Relaxed structures from a DFT study of Ag on Al's site in Al2SbAs (P-4m2)

They can include metastable forms and reference structures, such as a clean host or a free molecule. Learned potentials proposed many of the starting structures, and made any amorphous part.

A periodic cell (1 Ag, 23 Al, 12 As and 12 Sb atoms, charge +1, net moment 3 μB), relaxed in HSE06:
48
Lattice="-4.1789 -8.3578 -5.9181 4.1789 -8.3578 5.9181 -8.3578 4.1789 5.9181" pbc="T T T"
Ag -4.174 -6.242 -4.103
As -6.456 -6.251 -2.891
Al -2.101 -12.538 -1.588
Al -6.292 -8.356 -1.602
Al -2.091 -8.356 -1.589
Al -2.086 -4.15 -1.593
Al -6.282 -4.147 -1.612
Sb -8.374 -8.344 0.022
Sb -4.192 -8.333 -0.012
Sb -8.369 -4.17 0.015
Sb -4.186 -4.17 -0.013
Al -0.014 -10.458 1.643
Al -4.194 -10.427 1.571
Al -8.351 -6.257 1.605
Al -4.18 -6.253 1.585
Al 0.001 -6.251 1.613
Al -8.269 -2.069 1.583
Al -4.16 -2.077 1.57
Al 0.013 -2.046 1.655
As -6.272 -10.427 2.947
As -2.092 -6.251 2.949
As -2.12 -10.424 2.956
As 2.088 -10.431 2.97
As -10.425 -6.257 2.981
As -6.262 -6.261 2.958
As 2.091 -6.255 2.962
As -10.253 -2.078 3.038
As -6.213 -2.081 2.976
As -2.095 -2.078 2.962
Al -6.252 -12.504 4.298
Al -6.247 -8.356 4.314
Al -2.091 -8.336 4.309
Al 2.084 -8.335 4.324
Al -6.261 -4.176 4.313
Al -2.097 -4.167 4.311
Al -6.264 0.016 4.309
Sb -8.345 -12.512 5.926
Sb -8.345 -8.345 5.913
Sb -4.165 -8.339 5.92
Sb -0.005 -8.344 5.911
Sb -8.345 -4.183 5.926
Sb -4.178 -4.166 5.92
Sb -0.012 -4.163 5.914
Sb -8.342 0.044 5.933
Al -4.208 -6.252 7.5
Al -0.091 -6.252 7.485
Al -4.187 -2.086 7.515
As -2.14 -6.25 8.89

A periodic cell (1 Ag, 23 Al, 12 As and 12 Sb atoms, charge +1, net moment 1 μB), relaxed in HSE06:
48
Lattice="-4.1789 -8.3578 -5.9181 4.1789 -8.3578 5.9181 -8.3578 4.1789 5.9181" pbc="T T T"
Ag -4.162 -6.245 -4.077
As -6.473 -6.255 -2.948
Al -2.141 -12.544 -1.607
Al -6.287 -8.338 -1.599
Al -2.058 -8.313 -1.582
Al -6.292 -4.175 -1.606
Al -2.062 -4.191 -1.577
Sb -8.36 -8.336 0.021
Sb -4.174 -8.322 -0.035
Sb -8.361 -4.159 0.03
Sb -4.178 -4.176 -0.028
Al -4.178 -10.417 1.544
Al -8.348 -6.255 1.602
Al -4.182 -6.255 1.573
Al -0.015 -6.254 1.616
Al -8.252 -2.07 1.62
Al -4.15 -2.085 1.565
Al -0.013 -10.505 1.695
Al 0.023 -1.999 1.696
As -6.255 -10.426 2.92
As 2.085 -10.456 2.994
As -2.128 -10.441 2.968
As -6.261 -6.261 2.963
As -2.101 -6.256 2.956
As -10.414 -6.235 2.999
As -10.262 -2.073 2.993
As -6.191 -2.073 2.977
As -2.09 -2.069 2.966
Al -6.228 -12.482 4.301
Al -6.22 -8.372 4.305
Al -2.099 -8.342 4.319
Al 2.037 -8.332 4.31
Al -6.242 -4.17 4.317
Al -2.096 -4.165 4.317
Al -6.25 0.021 4.329
Sb -8.368 -12.458 5.873
Sb -8.366 -8.397 5.863
Sb -4.17 -8.349 5.934
Sb -0.02 -8.34 5.918
Sb -8.332 -4.23 5.925
Sb -4.176 -4.17 5.925
Sb -0.022 -4.171 5.916
Sb -8.337 0.08 5.937
Al -4.222 -6.251 7.507
Al -0.131 -6.252 7.504
Al -4.185 -2.08 7.501
As -2.174 -6.242 8.904
As -6.276 -2.079 8.862

A periodic cell (1 Ag, 23 Al, 12 As and 12 Sb atoms, net moment 2 μB), relaxed in HSE06:
48
Lattice="-4.1789 -8.3578 -5.9181 4.1789 -8.3578 5.9181 -8.3578 4.1789 5.9181" pbc="T T T"
Ag -4.169 -6.26 -4.075
As -6.457 -6.273 -2.973
Al -2.101 -12.549 -1.594
Al -6.298 -8.343 -1.628
Al -2.059 -8.337 -1.608
Al -6.305 -4.202 -1.636
Al -2.067 -4.203 -1.605
Sb -4.184 -8.342 -0.051
Sb -8.351 -8.363 0.016
Sb -8.355 -4.171 0.009
Sb -4.189 -4.195 -0.05
Sb 0.01 -4.145 0.013
Al -4.194 -10.432 1.546
Al -4.143 -2.103 1.548
Al -0.012 -10.483 1.636
Al -8.351 -6.266 1.591
Al -4.181 -6.269 1.559
Al 0 -6.268 1.595
Al -8.244 -2.087 1.595
Al 0.025 -2.055 1.641
As -2.125 -10.454 2.941
As -6.265 -10.44 2.938
As -6.257 -6.27 2.948
As -2.095 -6.269 2.936
As -2.083 -2.088 2.948
As 2.077 -10.46 2.975
As -10.423 -6.261 2.98
As 2.083 -6.276 2.962
As -10.252 -2.091 2.971
As -6.184 -2.089 2.963
Al -6.257 -12.514 4.315
Al -6.249 -8.367 4.313
Al -2.099 -8.36 4.294
Al 2.075 -8.358 4.329
Al -6.253 -4.182 4.31
Al -2.094 -4.179 4.3
Al -6.256 0.001 4.327
Sb -8.354 -12.524 5.906
Sb -8.35 -8.368 5.896
Sb -4.165 -8.36 5.917
Sb -0.023 -8.352 5.905
Sb -8.34 -4.211 5.927
Sb -4.175 -4.178 5.915
Sb -0.018 -4.187 5.907
Al -4.222 -6.266 7.503
Al -0.125 -6.269 7.504
Al -4.189 -2.095 7.513
As -2.169 -6.265 8.895

A periodic cell (1 Ag, 23 Al, 12 As and 12 Sb atoms), relaxed in HSE06:
48
Lattice="-4.1789 -8.3578 -5.9181 4.1789 -8.3578 5.9181 -8.3578 4.1789 5.9181" pbc="T T T"
As -2.073 -10.403 -2.935
As -6.396 -6.267 -2.921
Al -2.146 -12.556 -1.655
Al -6.316 -8.307 -1.579
Al -2.054 -8.315 -1.567
Al -6.329 -4.23 -1.573
Al -2.061 -4.207 -1.557
Sb -8.375 -8.357 0.042
Sb -4.181 -8.339 -0.03
Sb -4.191 -4.18 -0.02
Sb 0.019 -4.085 0.033
Sb -8.383 -4.143 0.051
Al -4.158 -10.443 1.529
Al -8.359 -6.255 1.595
Al -4.177 -6.261 1.564
Al -0.021 -6.272 1.578
Al -4.157 -2.096 1.574
Ag 0.021 -14.622 1.735
Al -0.012 -10.598 1.653
Al -8.316 -2.073 1.653
Al 0.013 -1.94 1.657
As -6.238 -10.455 2.896
As -6.257 -6.261 2.947
As -2.097 -6.273 2.947
As -2.114 -10.49 2.967
As 2.089 -10.497 2.967
As -10.312 -2.076 3.036
As -6.214 -2.083 2.978
As -2.089 -2.05 2.971
Al -6.216 -12.518 4.277
Al -6.206 -8.381 4.26
Al -2.088 -8.373 4.307
Al 2.018 -8.364 4.271
Al -6.249 -4.183 4.321
Al -2.078 -4.169 4.303
Al -6.256 0.014 4.333
Sb -8.37 -12.416 5.782
Sb -8.355 -8.475 5.774
Sb -4.169 -8.381 5.916
Sb -0.016 -8.354 5.92
Sb -8.334 -4.278 5.94
Sb -4.163 -4.186 5.911
Sb -0.004 -4.202 5.907
Al -4.203 -6.28 7.49
Al -0.041 -6.274 7.533
Al -4.188 -2.103 7.502
As -6.296 -2.108 8.832
As -2.136 -6.271 8.869

The host's own cell (2 Al, 1 As and 1 Sb atoms), relaxed in DD-RSH-CAM with the lattice held:
4
Lattice="4.1789 0 0 0 4.1789 0 0 0 5.9181" pbc="T T T"
Sb 0 0 0
Al 0 2.089 1.592
As 2.089 2.089 2.959
Al 2.089 0 4.327

A periodic cell (1 Ag, 23 Al, 12 As and 12 Sb atoms, charge -1, net moment 1 μB), relaxed in DD-RSH-CAM:
48
Lattice="-4.1789 -8.3578 -5.9181 4.1789 -8.3578 5.9181 -8.3578 4.1789 5.9181" pbc="T T T"
As -2.089 -10.399 -2.951
As -6.402 -6.265 -2.911
Al -2.106 -12.527 -1.646
Al -6.314 -8.311 -1.587
Al -2.042 -8.314 -1.582
Al -6.332 -4.218 -1.586
Al -2.05 -4.212 -1.577
Sb -8.371 -8.364 0.046
Sb 0.024 -8.417 0.036
Sb -4.176 -8.342 -0.028
Sb -4.186 -4.176 -0.032
Sb -8.386 -4.139 0.041
Sb 0.019 -4.122 0.042
Al -0.011 -10.559 1.595
Al -4.174 -10.443 1.552
Al -4.172 -6.255 1.565
Al -0.004 -6.271 1.583
Al -8.364 -6.248 1.599
Al -4.147 -2.094 1.577
Al 0.012 -1.98 1.602
Ag 0.008 -14.625 1.719
Al -8.322 -2.075 1.657
As -6.251 -10.456 2.929
As -6.25 -6.254 2.939
As 2.068 -6.285 2.946
As -2.105 -10.479 2.954
As 2.07 -10.499 2.954
As -2.091 -6.27 2.951
As -10.318 -2.08 3.029
As -6.207 -2.083 2.97
As -2.077 -2.058 2.966
Al -6.257 -12.547 4.293
Al -6.251 -8.358 4.28
Al -2.088 -8.375 4.304
Al 2.064 -8.39 4.281
Al -6.259 -4.179 4.319
Al -2.075 -4.166 4.305
Al -6.261 0.007 4.332
Sb -8.363 -8.414 5.807
Sb -4.175 -8.382 5.911
Sb -0.002 -8.354 5.911
Sb -4.166 -4.182 5.915
Sb 0.008 -4.199 5.909
Al -4.213 -6.285 7.497
Al -0.038 -6.278 7.536
Al -4.192 -2.102 7.524
As -2.135 -6.285 8.858
Sb -4.191 -4.126 11.734

A periodic cell (1 Ag, 23 Al, 12 As and 12 Sb atoms, charge -2), relaxed in DD-RSH-CAM:
48
Lattice="-4.1789 -8.3578 -5.9181 4.1789 -8.3578 5.9181 -8.3578 4.1789 5.9181" pbc="T T T"
As -2.106 -10.402 -2.971
As -6.409 -6.265 -2.907
Al -2.054 -12.496 -1.622
Al -6.311 -8.316 -1.6
Al -2.03 -8.317 -1.597
Al -6.336 -4.209 -1.602
Al -2.036 -4.217 -1.6
Sb -4.179 -4.174 -0.052
Sb -8.366 -8.369 0.047
Sb 0.026 -8.369 0.042
Sb -4.171 -8.348 -0.032
Sb 0.018 -4.168 0.044
Sb -8.391 -4.139 0.028
Al -0.01 -10.517 1.53
Al 0.017 -2.018 1.532
Al -4.194 -10.444 1.569
Al 0.016 -6.268 1.599
Al -8.366 -6.242 1.601
Al -4.169 -6.249 1.556
Al -4.141 -2.095 1.569
Ag -0.006 -14.62 1.724
Al -8.331 -2.078 1.651
As -2.098 -10.467 2.935
As 2.05 -10.496 2.938
As -6.24 -6.25 2.934
As -2.064 -2.067 2.949
As -6.265 -10.456 2.962
As -2.089 -6.268 2.954
As 2.078 -6.282 2.984
As -10.324 -2.087 3.02
As -6.204 -2.086 2.959
Al -6.31 -12.572 4.323
Al -2.092 -8.378 4.306
Al 2.123 -8.415 4.304
Al -6.307 -8.337 4.312
Al -6.263 -4.175 4.321
Al -2.074 -4.161 4.31
Al -6.265 0.001 4.333
Sb -8.369 -8.39 5.867
Sb -4.187 -8.38 5.903
Sb 0.013 -8.357 5.895
Sb -4.167 -4.182 5.922
Sb 0.02 -4.193 5.905
Al -4.22 -6.293 7.505
Al -0.035 -6.282 7.528
Al -4.197 -2.101 7.546
As -2.129 -6.293 8.851
Sb -4.192 -4.143 11.794

A periodic cell (1 Ag, 23 Al, 12 As and 12 Sb atoms, charge +2), relaxed in DD-RSH-CAM:
48
Lattice="-4.1789 -8.3578 -5.9181 4.1789 -8.3578 5.9181 -8.3578 4.1789 5.9181" pbc="T T T"
As -6.363 -6.248 -2.8
Al -2.143 -12.564 -1.666
Al -2.129 -8.372 -1.566
Al -6.32 -8.344 -1.558
Al -2.102 -4.14 -1.576
Al -6.287 -4.159 -1.542
Sb -4.162 -12.541 0.002
Sb -4.206 -8.356 0.037
Sb 0.001 -8.443 0.015
Sb -4.176 -4.16 0.041
Sb -8.39 -4.165 0.057
Al -4.163 -10.463 1.586
Al -8.355 -6.262 1.614
Al -4.167 -6.26 1.607
Al -0.022 -6.27 1.597
Al -8.355 -2.072 1.621
Al -4.172 -2.073 1.613
Ag 0.008 -14.635 1.717
Al -0.022 -10.59 1.66
Al -0.013 -1.945 1.671
As -6.26 -10.466 2.913
As -6.262 -6.273 2.95
As -2.103 -10.46 2.991
As -2.086 -6.265 2.962
As -10.439 -6.24 2.967
As -6.251 -2.102 2.992
As -2.099 -2.058 3.001
As -10.315 -2.079 3.123
Al -6.19 -12.542 4.244
Al -6.194 -8.388 4.248
Al -2.063 -8.352 4.319
Al 2.033 -8.359 4.25
Al -6.275 -4.206 4.308
Al -2.079 -4.177 4.314
Al -6.264 0.009 4.275
Sb -8.347 -12.445 5.779
Sb -8.339 -8.455 5.785
Sb -4.158 -8.376 5.917
Sb 0.02 -8.359 5.934
Sb -4.173 -4.186 5.909
Sb -8.329 0.09 5.935
Sb -4.238 -0.005 5.975
Al -4.173 -6.282 7.475
Al 0.035 -6.267 7.501
Al -4.191 -2.118 7.512
As -2.076 -6.279 8.847
As -6.295 -2.107 8.827
As -6.248 -6.293 8.853

A periodic cell (1 Ag, 23 Al, 12 As and 12 Sb atoms, charge +2), relaxed in DD-RSH-CAM:
48
Lattice="-4.1789 -8.3578 -5.9181 4.1789 -8.3578 5.9181 -8.3578 4.1789 5.9181" pbc="T T T"
Ag -4.167 -6.268 -4.103
As -6.492 -6.262 -2.83
Al -2.142 -12.574 -1.627
Al -6.292 -8.377 -1.568
Al -2.115 -8.379 -1.582
Al -6.269 -4.151 -1.575
Al -2.102 -4.143 -1.578
Sb -4.191 -8.347 0.009
Sb -8.372 -4.177 0.033
Sb -4.178 -4.178 0.017
Al -4.166 -10.454 1.561
Al -8.353 -6.271 1.604
Al -4.179 -6.269 1.599
Al -0.021 -6.265 1.601
Al -8.262 -2.077 1.598
Al -4.154 -2.08 1.585
Al -0.018 -10.542 1.672
Al 0.001 -1.993 1.69
As -6.254 -10.454 2.909
As -2.111 -10.454 2.972
As -10.428 -6.263 2.978
As -6.272 -6.283 2.96
As -2.093 -6.269 2.956
As -6.206 -2.089 2.982
As -2.096 -2.079 2.981
As -10.213 -2.084 3.091
Al -6.206 -12.514 4.267
Al -6.21 -8.4 4.286
Al -2.069 -8.354 4.319
Al 2.049 -8.343 4.287
Al -6.257 -4.195 4.302
Al -2.088 -4.184 4.314
Al -6.259 0.013 4.295
Sb -8.341 -12.476 5.85
Sb -8.351 -8.425 5.842
Sb -4.157 -8.367 5.91
Sb 0.011 -8.358 5.918
Sb -8.347 -4.24 5.908
Sb -4.179 -4.186 5.906
Sb -0.008 -4.187 5.914
Sb -4.214 0.004 5.947
Sb -8.338 0.078 5.917
Al -4.2 -6.273 7.478
Al -0.079 -6.268 7.487
Al -4.183 -2.109 7.493
As -6.281 -2.098 8.836
As -6.259 -6.277 8.87
As -2.143 -6.263 8.874

A periodic cell (1 Ag, 23 Al, 12 As and 12 Sb atoms, charge +1, net moment 3 μB), relaxed in DD-RSH-CAM:
48
Lattice="-4.1789 -8.3578 -5.9181 4.1789 -8.3578 5.9181 -8.3578 4.1789 5.9181" pbc="T T T"
Ag -4.174 -6.241 -4.093
As -6.47 -6.251 -2.886
Al -2.101 -12.536 -1.591
Al -6.294 -8.356 -1.603
Al -2.09 -8.356 -1.59
Al -2.084 -4.15 -1.594
Al -6.284 -4.146 -1.613
Sb -8.376 -8.345 0.025
Sb -4.192 -8.334 -0.012
Sb -8.371 -4.169 0.017
Sb -4.186 -4.169 -0.014
Al -0.016 -10.46 1.643
Al -4.194 -10.428 1.572
Al -8.351 -6.256 1.606
Al -4.18 -6.253 1.585
Al 0.001 -6.251 1.615
Al -8.263 -2.068 1.585
Al -4.157 -2.076 1.569
Al 0.013 -2.043 1.655
As -6.272 -10.427 2.947
As -2.093 -6.251 2.949
As -2.12 -10.424 2.956
As 2.086 -10.432 2.969
As -10.426 -6.256 2.981
As -6.261 -6.26 2.956
As 2.09 -6.255 2.963
As -10.24 -2.078 3.044
As -6.207 -2.081 2.977
As -2.093 -2.078 2.963
Al -6.251 -12.506 4.295
Al -6.247 -8.355 4.312
Al -2.091 -8.336 4.308
Al 2.085 -8.337 4.321
Al -6.26 -4.177 4.311
Al -2.097 -4.167 4.31
Al -6.263 0.016 4.307
Sb -8.343 -12.516 5.919
Sb -8.346 -8.342 5.906
Sb -4.165 -8.34 5.919
Sb -0.004 -8.343 5.91
Sb -8.344 -4.184 5.928
Sb -4.178 -4.166 5.92
Sb -0.012 -4.163 5.914
Sb -8.341 0.045 5.934
Al -4.211 -6.253 7.501
Al -0.097 -6.253 7.486
Al -4.187 -2.086 7.517
As -2.144 -6.251 8.89

A periodic cell (1 Ag, 23 Al, 12 As and 12 Sb atoms, charge +1, net moment 1 μB), relaxed in DD-RSH-CAM:
48
Lattice="-4.1789 -8.3578 -5.9181 4.1789 -8.3578 5.9181 -8.3578 4.1789 5.9181" pbc="T T T"
Ag -4.169 -6.244 -4.079
As -6.492 -6.255 -2.932
Al -2.141 -12.542 -1.611
Al -6.287 -8.341 -1.598
Al -2.053 -8.311 -1.581
Al -6.293 -4.172 -1.606
Al -2.058 -4.194 -1.577
Sb -8.362 -8.336 0.023
Sb -4.173 -8.322 -0.036
Sb -8.364 -4.156 0.033
Sb -4.177 -4.175 -0.029
Al -4.179 -10.416 1.544
Al -8.348 -6.254 1.604
Al -4.182 -6.254 1.573
Al -0.014 -6.254 1.618
Al -8.252 -2.068 1.628
Al -4.146 -2.085 1.565
Al -0.013 -10.508 1.697
Al 0.026 -1.996 1.698
As -6.256 -10.426 2.919
As 2.084 -10.46 2.994
As -2.129 -10.44 2.967
As -6.26 -6.26 2.962
As -2.102 -6.256 2.956
As -10.413 -6.231 3
As -10.259 -2.074 2.997
As -6.187 -2.073 2.976
As -2.088 -2.07 2.966
Al -6.227 -12.483 4.298
Al -6.219 -8.371 4.303
Al -2.099 -8.341 4.318
Al 2.038 -8.335 4.306
Al -6.241 -4.17 4.316
Al -2.095 -4.165 4.316
Al -6.25 0.021 4.327
Sb -8.368 -12.47 5.865
Sb -8.367 -8.384 5.854
Sb -4.17 -8.351 5.934
Sb -0.019 -8.34 5.917
Sb -8.33 -4.232 5.928
Sb -4.176 -4.17 5.924
Sb -0.02 -4.172 5.916
Sb -8.334 0.081 5.939
Al -4.225 -6.252 7.506
Al -0.135 -6.252 7.504
Al -4.186 -2.082 7.503
As -2.178 -6.243 8.903
As -6.276 -2.08 8.863

A periodic cell (1 Ag, 23 Al, 12 As and 12 Sb atoms, net moment 2 μB), relaxed in DD-RSH-CAM:
48
Lattice="-4.1789 -8.3578 -5.9181 4.1789 -8.3578 5.9181 -8.3578 4.1789 5.9181" pbc="T T T"
Ag -4.169 -6.259 -4.071
As -6.467 -6.273 -2.967
Al -2.102 -12.547 -1.597
Al -6.3 -8.344 -1.627
Al -2.057 -8.337 -1.607
Al -6.309 -4.201 -1.636
Al -2.066 -4.202 -1.604
Sb -4.184 -8.342 -0.051
Sb -4.19 -4.195 -0.051
Sb -8.352 -8.363 0.018
Sb -8.357 -4.169 0.012
Al -4.194 -10.432 1.546
Al -4.14 -2.103 1.548
Al -0.014 -10.484 1.637
Al -8.351 -6.266 1.592
Al -4.18 -6.268 1.558
Al 0 -6.267 1.598
Al -8.239 -2.086 1.598
Al 0.025 -2.054 1.642
As -2.126 -10.454 2.942
As -6.264 -10.439 2.938
As -6.256 -6.269 2.946
As -2.096 -6.269 2.936
As -2.083 -2.088 2.949
As 2.075 -10.462 2.975
As -10.422 -6.26 2.98
As 2.083 -6.276 2.963
As -10.241 -2.091 2.977
As -6.179 -2.088 2.964
Al -6.256 -12.515 4.311
Al -6.247 -8.365 4.309
Al -2.099 -8.36 4.293
Al 2.074 -8.361 4.326
Al -6.253 -4.182 4.308
Al -2.094 -4.179 4.299
Al -6.255 0.001 4.326
Sb -8.35 -8.362 5.888
Sb -4.165 -8.36 5.917
Sb -0.023 -8.351 5.904
Sb -8.338 -4.211 5.928
Sb -4.174 -4.178 5.916
Sb -0.018 -4.188 5.907
Sb -8.346 0.035 5.932
Al -4.225 -6.267 7.503
Al -0.13 -6.27 7.505
Al -4.19 -2.096 7.515
As -2.174 -6.266 8.894
Sb -4.174 -4.173 11.817

A periodic cell (1 Ag, 23 Al, 12 As and 12 Sb atoms), relaxed in DD-RSH-CAM:
48
Lattice="-4.1789 -8.3578 -5.9181 4.1789 -8.3578 5.9181 -8.3578 4.1789 5.9181" pbc="T T T"
As -2.072 -10.401 -2.935
As -6.405 -6.267 -2.92
Al -2.148 -12.555 -1.657
Al -6.319 -8.306 -1.58
Al -2.052 -8.314 -1.567
Al -6.333 -4.231 -1.574
Al -2.059 -4.208 -1.556
Sb -8.375 -8.358 0.044
Sb -4.182 -8.338 -0.032
Sb -4.192 -4.179 -0.024
Sb 0.021 -4.084 0.035
Sb -8.383 -4.141 0.054
Al -4.159 -10.441 1.528
Al -8.358 -6.254 1.597
Al -4.176 -6.26 1.563
Al -0.02 -6.272 1.58
Al -4.154 -2.097 1.574
Ag 0.021 -14.621 1.736
Al -0.014 -10.601 1.656
Al -8.311 -2.072 1.657
Al 0.014 -1.937 1.66
As -6.239 -10.455 2.896
As -6.254 -6.26 2.945
As -2.098 -6.273 2.947
As -2.117 -10.49 2.967
As 2.088 -10.5 2.966
As -10.303 -2.076 3.04
As -6.209 -2.082 2.979
As -2.088 -2.051 2.971
Al -6.214 -12.519 4.275
Al -6.204 -8.379 4.257
Al -2.088 -8.373 4.305
Al 2.016 -8.367 4.27
Al -6.248 -4.183 4.32
Al -2.078 -4.17 4.301
Al -6.255 0.014 4.333
Sb -8.355 -8.461 5.768
Sb -4.169 -8.382 5.917
Sb -0.016 -8.354 5.921
Sb -8.332 -4.28 5.941
Sb -4.163 -4.186 5.911
Sb -0.004 -4.203 5.908
Al -4.206 -6.28 7.491
Al -0.045 -6.274 7.534
Al -4.189 -2.104 7.505
As -6.296 -2.109 8.834
As -2.139 -6.272 8.868
Sb -4.191 -4.071 11.695
